DFT results

crystal  symmetry  case  method  remark  result
trigonal ditantalum nitride  P-3m1, No. 164  free-standing 0.46 nm diameter [0001] nanowire, 6 atoms per unit cell, composition Ta4N2  r2SCAN  not checked against measurements; magnetic here, unlike the bulk, perhaps spuriously  formation energy per atom relative to the parent bulk crystal at 0 K 2.164 eV atom⁻¹; excess energy normalized by the nominal surface area at 0 K 2.96 J/m²
gas-phase metathesis SnCl4 + Al(N(CH3)2)3 → Sn(N(CH3)2)Cl3 + Al(N(CH3)2)2Cl  -  -  r2SCAN-D4//ωB97X-D3(BJ)  not checked against measurements  enthalpy of reaction at 298 K -20.0 kJ/mol
amorphous indium gallium zinc oxide with an atomic ratio of In:Ga:Zn = 1:3:6  -  Ga atom (bonded to 5 O; to 4 O without the defect; 2.64 Å from the defect) at interstitial H (charge -1; as a hydroxyl; nearest metals Zn at 2.6 Å, Zn at 2.6 Å, Zn at 2.6 Å, Ga at 2.6 Å and Zn at 2.8 Å)  LAK on r2SCAN geometries  such values missed their lab check; a learned potential made the glass; it may ionize in a larger cell; metals trap two of the electrons, and in HSE06 such forms are almost never as stable as charge +1; includes a lasting rearrangement of the glass  ⁷¹Ga quadrupolar coupling constant C_Q 11.1 MHz
GaN(10-10) surface with each top-layer Ga capped by one NH2 and each top-layer N by one H  -  band of the Ga-N stretch of NH2 bonded to Ga (2 modes per cell) at the reacting site after the step N-H* + HfCl4 → N-HfCl3* + HCl, cell area 1.0 nm²  r2SCAN+rVV10  the product may have lower forms  harmonic vibrational frequency of the band's lowest mode 607 cm-1; highest harmonic normal-mode frequency within the band 628 cm-1; harmonic frequency (E ⊥ surface) 613 cm-1; IR frequency in the harmonic approximation, with the E-field along the surface 619 cm-1
AlN(10-10) surface with each top-layer Al capped by one NH2 and each top-layer N by one H  -  band of the antisymmetric N-H stretch of NH2 bonded to Al and Hf (one mode per cell) at the reacting site before the step N-H* + N-Hf(NH2)3* → (N)2Hf(NH2)2* + NH3 (earlier: HfCl4 binds at N-H and loses Cl as HCl, then NH3 replaces the grafted group's Cl with NH2, releasing HCl (three times)), cell area 0.9 nm²  r2SCAN+rVV10  -  mean internuclear distance r of the bonds taking part in the stretch 1.018 Å; Cartesian IFC between the bonded atoms in the bond direction 39.7 eV/Å²
shorted metal-ferroelectric-metal structure of Pca2_1 HfO2(001) with Ti-terminated TiN(111) as top and bottom electrodes  -  8 cation planes thick, rock-salt TiN strained to fit the film, abrupt single-domain model, polarization counted from cubic fluorite, with 1/2 F added for each outermost cation at its top interface, polarized away from the top interface  TASK on r2SCAN+rVV10 geometries  the same calculation in HSE06 missed its lab check  Φn (P pointing away from the interface) 1.71 eV; electron barrier Φe at the interface with positive bound polarization charge 1.63 eV; hole injection barrier at the electrode from which the polarization points away 4.13 eV; hole barrier height for polarization directed toward the interface 4.21 eV
N vacancy near the heterointerface of Al0.25Ga0.75N grown pseudomorphically on GaN(0001)  -  1.6 Å into the GaN from interface 1, the Ga face, (0001), of GaN against Al0.25Ga0.75N, total charge +1, reaction: the N vacancy + H2 → 2 H on its cations  r2SCAN + transition-state theory with a kT/h prefactor  one path at one site in one model; not checked against measurements  log10 kr (s⁻¹, ZPE-corrected, T = 125 °C) -11.7; log10 kr (s⁻¹, ZPE-corrected, T = 400 °C) -1.4
heavily doped Ge (Fd-3m) with Se substituting for 1.56% of the host atoms (6.8×10²⁰ cm⁻³)  -  periodically repeated neutral dopants, lattice constants fixed at the undoped r2SCAN values, no SOC, L-point conduction band edge  HSE06 on r2SCAN geometries  not checked against measurements; the band edge that is followed isn't the host's outermost in this method  computed energy gap of the pure host crystal 0.734 eV
Si2Cl6* → SiCl2SiCl3* + Cl* on Si-terminated tetragonal MoSi2(112) with 16.9 preadsorbed Si atoms/nm²  -  surface cell area 1.24 nm²  optB88-vdW//rev-vdW-DF2  the same calculation in rev-vdW-DF2 missed its lab check on clean surfaces' barriers; the surface itself rearranges; the layer rearranges into a lower form than its reference; the layer has a lower arrangement that the search missed; counts from the reactant's rearranged layer; DFT didn't follow the whole path  activation barrier relative to the adsorbed reactant 0.25 eV
4H-silicon carbide  -  fluorine–magnesium defect pair (F(i)–Mg(Si)), 4H polytype, charge 0, Cs symmetry, atom: the defect's F, with 1 C and 1 Mg as neighbours  r2SCAN  -  on-site IFC along the stiffest principal axis (rest of the lattice fixed) 41.1 eV/Å²; self-force constant along the middle principal axis with the rest of the lattice frozen 5.26 eV/Å²; lowest eigenvalue of the single-atom Hessian (all other atoms frozen) 1.52 eV/Å²
bond scission in adsorbed C2H4 to give 2 CH2* on Ir(100)  -  -  RPBE//rev-vdW-DF2  -  activation barrier relative to the adsorbed reactant 1.25 eV; transition-state level on the energy profile, with the gas-phase reactant as zero 0.33 eV
gas-phase dissociative electron attachment e⁻ + LaCp2(SiH3) → LaCp2⁻ + SiH3  -  -  ωB97M-V//ωB97X-D3(BJ)  not checked against measurements; a ground state's spin is unsure; spin-contaminated  Eth (thermochemical, 0 K) 2.31 eV